DFT results

orthorhombic dicobalt silicide, (110) surface, slab thickness = 5.8 Å by r²SCAN -> mean nearest-neighbour distance 2.279 Å, slab thickness d between the centres of the outermost atoms 5.452 Å, shortest nearest-neighbor distance 2.237 Å
magnesium boronitride [P63/m], B_{N}⁰, calculated in a cell of 28 atoms by PBEsol -> M_tot per cell 1.999 Bohr magnetons, highest spin moment of any atom 0.494 Bohr magnetons